With DFT-PBEsol, we obtain for the (111) surface plane of auricupride (AuCu3) (d_slab = 6.5 Å) an average nearest-neighbor distance of 2.572 angstrom, a slab thickness d between the centres of the outermost atoms of 4.358 angstrom and a shortest interatomic distance d_min of 2.547 angstrom. Calculations on the (010) surface plane of orthorhombic In2AlSb2As in Imm2, no. 44 (d_slab = 19.9 Å) with DFT-PBEsol yield an average nearest-neighbor distance of 2.622 angstrom, a slab thickness d between the centres of the outermost atoms of 18.09 angstrom and a shortest interatomic distance d_min of 2.538 angstrom.